1. P-site vacancy close to the Al2O3/InP(001) interface (In-terminated substrate), 2.0 Å into the InP from interface 1, the upper cation-terminated (001) face of InP against Al2O3: r²SCAN (remark: one site in one model; a metastable level in HSE06; the same calculation in HSE06 missed its lab check) thermodynamic charge-state transition energy (+3/+2) from the valence band top of InP 0.24 eV